Computed values

According to r2SCAN, Ge (germanium) [P6̄m2] has a maximum on-site magnetic moment of 0.14 μ_B, a saturation magnetisation μ_0M_s of 0.03 T, a spin polarization ratio at the Fermi energy (absolute value) of 20 % and a magnetic energy difference ΔE = E_other − E_FM (lowest-energy other order) of 34 meV per magnetic atom.
According to r²SCAN+rVV10, K3Au3Bi2 [I-43m] has a B_0 of 25 GPa.